compound & space group & method & C$_{44}$ [GPa] & Poisson's ratio (Voigt–Reuss–Hill average) & longitudinal wave speed c$_{L}$ in a polycrystal [km s⁻¹] & transverse sound velocity v$_{t}$ of the polycrystalline aggregate [km s⁻¹] & θ$_{D}$ from elastic constants [K] \\
\hline
tetragonal Ti-Co-Al compound TiCo$_{4}$Al$_{5}$ & P4/mmm, no. 123 & MACE-MPA-0 (machine-learned potential) & 136.6 & 0.258 & 7.483 & 4.274 & 609.8 \\